Calculated properties

Within DFT (r2SCAN), ordered Zn2In0.75Ga1.25O5 (P1) is found to have a calculated band gap of 1.65 eV.